Calculated properties

With HSEsol, we obtain for the (010) surface of La2PdNiCu [P21/m] (4.1 Å film) a calculated band gap of 0.00 eV.
Calculations on the plutonium platinum silicide PuPt₂Si₂ [P4/nmm] with DFT-HSE06 (remark: not the ground state) yield a calculated band gap of 0.00 eV.
Calculations on the (112̄0) surface plane of intermetallic RuCu₂Al₆ [P3̄m1] (8.1-Å-thick slab) with DFT-PBEsol yield a calculated band gap of 0.00 eV.
As measured, HfSe2 (phase not stated) has a band gap of 1.13 eV (indirect, bulk). Calculations on HfSe2 [R-3m] with DFT-r2SCAN yield a calculated band gap of 0.71 eV.
Calculations on a slab cut parallel to the (112̄0) plane of barium silver silicide Ba₂AgSi (around 9 Å in thickness, indices relative to the ordered structure's axes) with DFT-HSE06 (remark: doubtful: a missing or small moment may come from starting with too little spin, or none) yield a calculated band gap of 0.00 eV.
Calculations on the (100) surface of Y2GaSi2 [Immm] (6.0 Å film) with HISS yield a calculated band gap of 0.00 eV.
With DFT-PBEsol, we obtain for MgCd3Se2Te2 [Cm] a calculated band gap of 0.79 eV.
Calculations on the (110) surface plane of intermetallic TiTaNiAu [P4mm] (4.5-Å-thick slab) with DFT-HSE06 yield a calculated band gap of 0.00 eV.
Calculations on the (010) surface plane of cesium chloride CsCl₂ [C2/m] (11.8-Å-thick slab) with DFT-PBEsol yield a calculated band gap of 1.67 eV.
Calculations on PSe₃Sr [P2₁/c] with HSE12 yield a calculated band gap of 3.42 eV.
With DFT-r2SCAN, we obtain for the (110) surface plane of intermetallic Pd₄CuIn [C2/m] (10.4-Å-thick slab) a calculated band gap of 0.00 eV.
With DFT (LDA), we obtain for the (010) surface plane of Al₃BNP₃ [Cm] (8.7-Å-thick slab) a calculated band gap of 0.71 eV.
Calculations on intermetallic Ta₂Nb₂Cr₃ [P3m1] with HISS yield a calculated band gap of 0.00 eV.
With r2SCAN+rVV10, we obtain for the (112̄0) surface plane of intermetallic RuRhCoAl [P3m1] (4.1-Å-thick slab) a calculated band gap of 0.00 eV.
Calculations on Y2HfN3 [P-3m1] with DFT-HSE06 yield a calculated band gap of 0.00 eV.
With HISS+SOC, we obtain for the (100) surface plane of ordered AlP₀.₈Sb₀.₂ [I4̄] (4.4-Å-thick slab) a calculated band gap of 0.73 eV.
Calculations on the (110) surface of Mg4ScZn5 [P4/mmm] (6.9 Å film) with DFT-HSE06 yield a calculated band gap of 0.00 eV.
When bulk Pd2Sb2Sr (CaBe2Ge2 type, P4/nmm) is measured, the band gap is 0 eV (a metal, no gap). Calculations on the (100) surface plane of CaBe2Ge2-type Pd₂Sb₂Sr (6.9-Å-thick slab) with optB88-vdW yield a calculated band gap of 0.00 eV.
Calculations on intermetallic Au₃In₂Bi [Cmcm] with DFT-HSE06 yield a calculated band gap of 0.00 eV.
With HISS, we obtain for the (010) surface plane of intermetallic Ir₂NiCu₂Al₅ [Amm2] (6.3-Å-thick slab) a calculated band gap of 0.00 eV.
Calculations on the francium potassium arsenide FrK₂As [Fm3̄m] with HISS yield a calculated band gap of 1.39 eV.
With HSE12s, we obtain for the (110) surface plane of carbon nitride imide (HC₂N₃) (7.7-Å-thick slab) a calculated band gap of 4.63 eV.
With r2SCAN+rVV10, we obtain for the (110) surface of LaCoPdP2 [P4/nmm] (8.2 Å film) a calculated band gap of 0.00 eV.
Calculations on the (010) surface plane of ordered ScPtGa₁.₅Al₀.₅ [Cm] (10.5-Å-thick slab) with r2SCAN+SOC yield a calculated band gap of 0.00 eV.
Calculations on TiV3S8 [Immm] with DFT-HSE06 yield a calculated band gap of 0.00 eV.
Calculations on the strontium nickel palladium selenide Sr₄Ni₃PdSe₈ [C2/m] with DFT-HSE06 yield a calculated band gap of 1.04 eV.
Calculations on STe₂Zr [P2₁/m] with MN12-SX yield a calculated band gap of 0.00 eV.
Calculations on a 2D sheet of ordered W₀.₅Mo₀.₅STe [Pm] (2-layer-thick film) with r2SCAN+rVV10 yield a calculated band gap of 0.80 eV.
With TASK, we obtain for the (11-20) surface of CdInSbSe [R3m] (13.4 Å film) a calculated band gap of 1.64 eV.
Calculations on Cd2ZnTe3 [Cc] with N12-SX yield a calculated band gap of 1.67 eV.
Calculations on the (101̄0) surface plane of intermetallic Mg₂RuGa [P6₃/mmc] (3.7-Å-thick slab) with DFT-HSE06 yield a calculated band gap of 0.00 eV.
Calculations on the (100) surface plane of hafnium tantalum germanide HfTa₂Ge₂ [P4/mbm] (10.4-Å-thick slab) with DFT-HSE06 yield a calculated band gap of 0.00 eV.